DFT results

B4 Mn2 W1 (space group Immm), V_B (q = 0), 4i site at (0, 0, 0.43), B-rich conditions by DFT (r2SCAN) → defect formation energy -0.10 eV
chalcopyrite AgGaTe2, V_Ag (q = 0), at the Ag-rich extreme by r²SCAN+rVV10 → defect formation energy 0.35 eV
alpha-quartz-type GaAsO4 (space group P3_121), V_O (q = 0), Wyckoff position 6c at (0.1, 0.7, 0.79), O-rich limit by DFT (r2SCAN) → defect formation energy 2.86 eV
Ge2 La6 Mn1 S14 (space group P3), V_La (q = 0), Wyck. 3d, frac. coords [0.36, 0.23, 0.51], La-rich regime by DFT (r2SCAN) → defect formation energy 8.03 eV
Al1 N1, V_Al (q = 0), at the Al-rich extreme by DFT (r2SCAN) → defect formation energy 9.57 eV
γ′-Fe3PtN, V_Fe (q = 0), at the Fe-rich extreme by DFT (r2SCAN) → defect formation energy 0.79 eV
AgMg2AlS4 (space group I-42m), neutral Ag vacancy, Ag-rich by DFT (r2SCAN) → defect formation energy 1.63 eV
Mo, V_Mo (q = 0), at the Mo-rich extreme by DFT (r2SCAN) → defect formation energy 3.04 eV; vs expt.: Mo (Im-3m): vacancy formation energy 3 eV (monovacancy formation enthalpy, positron annihilation)
As3 P1 Si2 Zn2 (space group C2), V_As (q = 0), Wyckoff position 4c at (0.25, 0.76, 0.26), As-rich limit by DFT (r2SCAN) → defect formation energy 3.17 eV
Na4PuO4(OH)3·2H2O (space group P-1), V_H (q = 0), 2i site at (0.43, 0.15, 0.15), H-rich conditions by DFT (r2SCAN) → defect formation energy 2.80 eV
Ba1 O9 Te1 W2 (space group P2_1), V_Te (q = 0), at the Te-rich extreme by DFT (r2SCAN) → defect formation energy 5.26 eV
Ba1 Co2 Ge2 (space group I4/mmm), V_Ge (q = 0), at the Ge-rich extreme by DFT (r2SCAN) → defect formation energy 2.52 eV